Compound & Symmetry & Theory & Result \\
\hline
BaZnMo2O8 & P-3m1 & r2SCAN meta-GGA & unsigned quadrupole coupling constant (QCC) of Zn 3.13 MHz; maximum zinc nuclear quadrupole resonance (NQR) frequency 0.939 MHz; molybdenum electric field gradient (V_zz) 6.23 ×10²¹ V/m²; EFG asymmetry parameter η at the Mo site 0.00; unsigned quadrupole coupling constant (QCC) of Mo 3.31 MHz; maximum molybdenum nuclear quadrupole resonance (NQR) frequency 0.994 MHz \\
Cu2HgI3Br & Cm & r2SCAN+rVV10 & unsigned quadrupole coupling constant (QCC) of Br 144 MHz; maximum bromine nuclear quadrupole resonance (NQR) frequency 75.0 MHz \\